Simulation summary

Crystal & Functional & Remark & Intrinsic activation energy of the surface step, from the adsorbed reactant [eV] \\
\hline
transfer of one hydrogen atom from adsorbed MoO(NH$_{2}$)(OH) to the Mo/N-terminated β-Mo$_{2}$N(001) surface to leave adsorbed MoO(NH)(OH) & optB88-vdW//rev-vdW-DF2 & the same calculation in rev-vdW-DF2 missed its lab check; the program warned about an electronic state & 1.44 \\